{"formula": "Rb2NiBr4Cl2", "sg": "I4/mmm, #139", "case": "neutral point defect Ni_i, supercell of 36 atoms", "xc": "r2SCAN", "remark": "doubtful: the moment doesn't fit the electron count, so bands are partly filled on this k-mesh", "calculated E_gap (HOMO-LUMO) [eV]": 0.000}
{"formula": "InAlI4", "sg": "P21/m, #11", "case": "neutral point defect Vac_In, supercell of 24 atoms", "xc": "rVV10", "net spin magnetization integrated over the cell [μ_B]": 1, "highest spin magnetic moment among all atomic sites [μ_B]": 0.257}
{"formula": "ScZn3GaO6", "sg": "R3m, #160", "case": "neutral point defect Ga_Zn (site 3 of 3), 33-site supercell, all Δμ = 0 relative to the elemental phases", "xc": "PBEsol", "formation energy [eV]": 0.0}
{"formula": "W7Mo", "sg": "R-3m", "case": "Nb substituting for Mo, 1 in 4", "xc": "LAK", "average DOS within approximately ±0.4 eV of the Fermi level [states/eV per atom]": 0.396}
{"formula": "AgAuCuSn", "sg": "P21/m, #11", "case": "(100) slab, 10.2 Å thick", "xc": "BLYP", "electron work function [eV]": 4.1}
{"formula": "K2NiF4-type Sr2RuO4", "case": "(100) slab, 9.6 Å thick", "xc": "HSE06", "average DOS within approximately ±0.2 eV of the Fermi level [states/eV per atom]": 0.321}
{"formula": "BeCdSSe", "sg": "P3m1, #156", "case": "(11-20) slab, 17.1 Å thick", "xc": "PET-OMAD-S (machine-learned potential)", "surface energy σ [J/m^2]": 0.0}
{"formula": "SrPd2In", "sg": "P63/mmc, #194", "case": "(10-10) slab, 11.9 Å thick", "xc": "PET-OMAD-S (machine-learned potential)", "surface energy σ [J/m^2]": 1.1}
{"formula": "PtCu3", "sg": "Pm-3m, #221", "lab value": "a = 3.682 Å (ordered Cu3Au type)", "xc": "r2SCAN", "a-axis length [angstrom]": 3.687, "density [g/cm³]": 12.78, "mean NN distance [angstrom]": 2.607, "average distance d_avg from Pt to the 12 nearest atoms [angstrom]": 2.607}
{"formula": "Zr6AlAs2", "case": "(10-10)-oriented film, thickness ≈ 13 Å, indices referred to the ordered cell, Sc substituted for the outermost Zr", "xc": "PBEsol", "electron work function [eV]": 3.2}
{"formula": "La3NiIr2Zn3", "sg": "P-62m, #189", "xc": "r2SCAN", "atomic volume [Å³/atom]": 21}
{"formula": "TiNbSi", "sg": "Ima2, #46", "xc": "LDA", "remark": "doubtful: it includes the strain energy of another functional's geometry", "E_mix (ref. Ti2Si and Nb2Si, both I4/mcm) [meV per atom]": -26.05}
{"formula": "Hf2TiNbN4", "sg": "I-4m2", "case": "neutral Hf vacancy (site 2 of 2), 32-atom cell, from the pure elements", "xc": "HSE06", "remark": "doubtful: it includes the strain energy of another functional's geometry", "formation energy [eV]": 2.3}
{"formula": "Sn6S2SeTe3", "sg": "C2/m", "case": "Po substituting for Te (site 2 of 2), 1 in 9", "xc": "PBEsol", "substitutional energy [eV]": 0.4}
{"formula": "V3Se4", "sg": "C2/m, #12", "case": "(110) slab, 9.6 Å thick", "xc": "r2SCAN", "remark": "not the ground state", "average DOS within approximately ±0.2 eV of the Fermi level [states/eV per atom]": 0.378, "spin polarisation of the electronic states near the Fermi level [%]": 100, "highest spin magnetic moment among all atomic sites [μ_B]": 2.391}
{"formula": "Co2PtNi2", "sg": "C2/m, #12", "case": "(001) slab, 4.0 Å thick", "xc": "PBEsol", "surface energy σ [J/m^2]": 2.9}